DFT results

When TaS2 (space group Fmm2) is calculated with rev-vdW-DF2, the calculated bandgap energy is 0.0 eV.
When V5S2 (space group I4/mmm) is calculated with rVV10, the calculated bandgap energy is 0.0 eV.
When InAlBP3 (space group Imm2) is calculated with DSH, the calculated bandgap energy is 1.2 eV.
We ran DFT (LDA) on CdMg3Se4 (space group Pmm2) and found that its calculated bandgap energy is 1.9 eV.
When C5H5Br2N (space group Pca21) (at 6 GPa) is calculated with DD-RSH-CAM, the calculated bandgap energy is 4.2 eV.
We ran HISS on Pd4Co3Sn2 (space group C2/m) and found that its calculated bandgap energy is 0.0 eV.
When InVO4 (space group I41/a) is calculated with hybrid DFT (HSE06), the calculated bandgap energy is 3.2 eV.
When Al4ZrGeS10 (space group Amm2) (biaxially strained by +1% in the (100) plane) is calculated with DFT (r2SCAN), the calculated bandgap energy is 0.9 eV.
When MgSbTe2I (space group C2/m) is calculated with DSH, the calculated bandgap energy is 1.8 eV.
We ran optB86b-vdW on LiSc4Ir2 (space group R-3m) and found that its calculated bandgap energy is 0.0 eV.
We ran DFT (r2SCAN) on Cd3HgS2Se2 (space group R3m) (biaxially strained by -0.8% in the (11-20) plane) and found that its calculated bandgap energy is 0.6 eV.
When Sc4AsS4 (space group C2/m) ([100] axis strained uniaxially by +3%) is calculated with DFT (LDA), the calculated bandgap energy is 0.0 eV.